Computed values

Task: estimate the r2SCAN+rVV10 result for the etch step (*Si)3SiCl + Cl(g) → (*Si)2SiCl2 + *Si• (Cl• breaking the Si-Si back bond) on Si(111) whose top-layer Si atoms each carry one Cl (1.15 nm² surface cell) (remark: not checked against measurements; without the halogen atom's spin-orbit coupling).
Answer: energy of adsorption before the reaction step (negative if bound) -0.27 eV and reaction energy referenced to the separated reactants -0.42 eV

Task: estimate the rev-vdW-DF2//r2SCAN+rVV10 result for the reaction O-InMe2* + O → O-InMe(CH2)* + OH (hydrogen abstraction by a radical; following O-H* + InMe3 → O-InMe2* + CH4; the grafted In is bonded to one O and one OH of the surface) on α-cristobalite SiO2(101) with 4.9 single silanols per nm² (1.63 nm² cell) (remark: not checked against measurements; no other adsorption site was searched).
Answer: energy change on reactant adsorption (adsorbed minus separated) -0.56 eV